First-principles data

a-In-Ga-Zn-O (In:Ga:Zn = 1:4:1) containing an F_i defect, at a site where it rests at charge -1 as a fluoride ion, with F bonded to Ga at 1.94 Å, In at 2.32 Å, Fermi level at the conduction band minimum, against ½F2 by HSE06 (remark: a learned potential made the glass; not checked against measurements; one site in one model) -> energy of formation for charge state -1 -3.29 eV
vacant surface lattice site on (311)-oriented fcc Cu, ideal cut by RPBE (remark: not checked against measurements) -> formation energy referenced to the bulk 0.23 eV
SiFN(CH3)2 adsorbed on Si-terminated MnP-type RhSi(011) (axes b < a < c) by rev-vdW-DF2 (remark: this method missed its lab check) -> formation energy relative to CH4(g), NH3(g), SiH4(g), HF(g) and H2(g) -1.71 eV
surface-bound CH3CHCH on aluminum-terminated RuAl(100) by RPBE//rev-vdW-DF2 (remark: the same calculation in rev-vdW-DF2 missed its lab check) -> ΔE_form (ref. CH4(g) and H2(g)) 3.20 eV
low-density a-InGaZnO4 (4.75 g/cm³) with interstitial Cl, at a site where it rests at charge -1 as a chloride ion, with Cl bonded to Zn at 2.60 Å, In at 2.65 Å, Fermi level at the conduction band minimum, against ½Cl2 by HSE06 (relaxed in HSE06) (remark: a learned potential made the glass; not checked against measurements; one site in one model) -> energy of formation for charge state -1 -1.38 eV
cyclo[CH2CH2CH2CH2CH] adsorbed on Si-terminated tetragonal MoSi2(112) by rev-vdW-DF2 (remark: this method missed its lab check) -> ΔE_form (ref. CH4(g) and H2(g)) 2.74 eV
CH2C adsorbed on Rh(111) by rev-vdW-DF2 (remark: this method missed its lab check) -> ΔE_form (ref. CH4(g) and H2(g)) 1.59 eV
IrOCp adsorbed on Ir(111) by rev-vdW-DF2 (remark: this method missed its lab check) -> energy of formation from Ir(s), CH4(g), H2O(g) and H2(g) 5.54 eV
N on O's site in amorphous In-Ga oxide (In:Ga = 1:2), at an O site originally bonded to Ga at 1.82 Å, In at 2.10 Å, In at 2.21 Å, Fermi level at the conduction band minimum, against ½N2 and ½O2 by HSE06 (remark: a learned potential made the glass; not checked against measurements, and a related check on crystals missed; a single hole may be bound too weakly; one site in one model) -> energy of formation for charge state 0 4.55 eV
SiH2OC(CH3)(CHC(CH3)(O)) adsorbed on Si-terminated IrSi(011) (axes b < a < c) by RPBE//rev-vdW-DF2 (remark: the same calculation in rev-vdW-DF2 missed its lab check; some starts fell apart, so it may be short-lived) -> formation energy w.r.t. CH4(g) + H2O(g) + SiH4(g) + H2(g) 4.29 eV
Ti(HBr)(NH2)Br2 adsorbed on N/Ti-terminated TiN(100) by RPBE//rev-vdW-DF2 (remark: the same calculation in rev-vdW-DF2 missed its lab check) -> energy of formation from Ti(s), HBr(g), NH3(g) and H2(g) -3.94 eV
CHC(C)O adsorbed on the Mo (321) facet by optB88-vdW//rev-vdW-DF2 (remark: the same calculation in rev-vdW-DF2 missed its lab check) -> formation energy E_f with respect to gaseous CH4, H2O and H2 2.06 eV